Formula & System & Method & Remark & ΔEB(Ti 2p) relative to the same atom in the defect-free system [eV] \\
\hline
HfO2 (monoclinic, (010) orientation) between TiN(001) electrode layers & Ti atom (bonded to 1 C at 2.03 Å and 5 N at 2.06 to 2.25 Å; bonded to the added C; in the electrode's outer plane) at C on O's site (2.2 Å into the monoclinic HfO2(010) from the electrode's outer plane) in a stack & r2SCAN ΔSCF & atoms' shifts narrowly missed their lab check; one small model of the interface; the stack has a lower, rebuilt form; includes a wider rearrangement of the stack & 0.21 \\